Simulation summary

a shorted capacitor of wurtzite Al0.67Sc0.33N (0001) between Al(111) electrodes, 12 cation planes thick, ordered alloy with zigzag chains of the rarer cation, fcc Al strained to fit the film, abrupt single-domain model by LDA on r2SCAN+rVV10 geometries (remark: the same calculation in r2SCAN+rVV10 missed its lab check; an electrode reconstructed; includes any change in the interface's bonding) -> ferroelectric modulation of the electron barrier height (polarisation away from minus towards the electrode) -0.16 eV